Calculations on an O vacancy with added H near the interface of SiO2 on the polar faces of 4H-SiC (0.7 Å into the amorphous SiO2 from interface 2, the C face, (000-1), of 4H-SiC against SiO2) with HSE (remark: one site in one model; not checked against measurements) yield a binding energy (positive if bound) relative to interstitial H 7.0 Å into the 4H-SiC (Fermi level at the VBM of 4H-SiC) of 2.03 eV, a binding energy (positive if bound) relative to interstitial H 7.0 Å into the 4H-SiC (Fermi level at mid-gap of 4H-SiC) of 2.16 eV and a binding energy (positive if bound) relative to interstitial H 7.0 Å into the 4H-SiC (Fermi level at the CBM of 4H-SiC) of 1.47 eV.